Calculated properties

* N5Sc3Zn3 (P6_3/mmc, hexagonal): r2SCAN, harmonic softest optical mode frequency at the Γ point (r2SCAN, negative for an unstable mode) 47 cm^-1, r2SCAN wavenumber of the highest optical mode at Γ excluding the non-analytical term 641 cm^-1, lowest phonon frequency at cell-doubling wave vectors from r2SCAN (negative values denote imaginary modes) 26 cm^-1, frequency of the leading phonon instability in r²SCAN (negative, 0 if no mode is unstable) 0 cm^-1, ω_max (r2SCAN) 749 cm^-1, first moment of the normalized r2SCAN phonon density of states 340 cm^-1
* IrPSb (P2_1, monoclinic): r2SCAN+rVV10 calculated smallest valence-to-conduction band separation at the same k-point 1.02 eV
* (0001) C3Te6Zr7 surface (P-31m, trigonal): RPBE *CO adsorption energy ΔE from RPBE -1.20 eV
* Fe2MgO4 (R-3m, rhombohedral): r2SCAN+U largest atomic magnetic moment 3.67 μ_B, magnetisation μ_0M 0.00 T, energy of the lowest non-ferromagnetic order relative to the ferromagnetic state -171 meV per magnetic atom; vs expt.: Fe2MgO4 (magnesioferrite, Fd-3m): saturation magnetisation 0.138 T; Fe2MgO4 (spinel, Fd-3m): ordered moment 3.89 μB (for Fe, Fe3+ on tetrahedral A site, 14 mol% Mg on A sites, neutron diffraction)
* Hf2NZn2 (P-3m1, trigonal): r²SCAN magnetic moment per atom 0.00 μB per atom
* Ag3NbO4 (C2/c, monoclinic): r²SCAN magnetic moment per atom 0.00 μB per atom
* F7O4Sb3 (P2_1/m, monoclinic): r2SCAN+rVV10 bulk modulus B 32 GPa
* Y2NiAg2 (I4/mmm), (001) surface: learned potential, on a structure that it relaxed and DFT didn't E_ads(H) from an ML potential on its own relaxed geometry without DFT relaxation -0.13 eV, CO adsorption energy from a machine learning potential (structure relaxed with that potential, not DFT) -0.24 eV, E_ads(H) − E_ads(CO) (ML potential energies and geometry, not DFT-relaxed) 0.11 eV
* Ti5Os2O2 (I4/mmm): r²SCAN heat of formation -1.62 eV per atom
* As2B3P (Cmc2_1, orthorhombic), interstitial hydrogen atom (H_i): r2SCAN, against HSE06's band edges E_C − E_D 1.37 eV, acceptor CTL w.r.t. VBM 0.71 eV, depth ΔE of the deepest defect level from the closer of E_c and E_v 0.71 eV, defect formation energy of interstitial hydrogen in the +1 charge state for E_F at the top of the valence band 2.63 eV
* Ba2IrNbO6 (P63/mmc): HSE calculated smallest valence-to-conduction band separation at the same k-point 2.64 eV, calculated energy gap including spin-orbit interaction 2.19 eV, ρ 7.95 g/cc, energy relative to competing phases -3 meV/atom
* (0001) Ga2SSe surface (P6_3mc, hexagonal): r2SCAN+rVV10 surface energy per unit area 0.13 J m⁻²
* Mo4N16Na3Si4Ti3 (P-3m1, trigonal): r²SCAN magnetic moment per atom 0.00 μB per atom
* CoTa (Pm-3m, cubic): r²SCAN shear modulus of elasticity 101 GPa, Young's modulus (Y) 263 GPa
* Hf2O5Sr (Amm2, orthorhombic), neutral oxygen-site vacancy (V_O): r²SCAN vacancy-induced Δμ_tot 2 μ_B
* (110) FeSc surface (Pm-3m, cubic): r²SCAN E_vac − E_F 3.66 eV
* (001) CsPt2Sn surface (Pmmn, orthorhombic): r²SCAN surface energy per unit area 0.18 J m⁻²
* LaRbSe4TlY (P2/m, monoclinic): r2SCAN+rVV10 mean atomic volume 30.9 Å³ per atom
* Al2MgO8V3 (R-3m, rhombohedral), neutral oxygen-site vacancy (v_O), O-rich conditions: r²SCAN defect formation energy 6.28 eV
* Cu5Y3 (Cmcm, orthorhombic), elements: metals: r²SCAN (remark: another defect is cheaper) lowest energy change on exchanging the positions of two dissimilar atoms 2.46 eV
* BiLiSr4Te3 (P4/nmm, tetragonal): r2SCAN+rVV10 ρ 5.07 g/cc, energy relative to competing phases 15 meV/atom, cohesive energy per atom 3.83 eV per atom
* Cd5InMn (P1, triclinic): r²SCAN magnetic moment per atom 0.00 μB per atom
* B3Ti2 (Cmcm, orthorhombic): r²SCAN heat of formation -1.03 eV per atom
* SSe8 (C2, monoclinic): r2SCAN+rVV10 heat of formation 0.01 eV per atom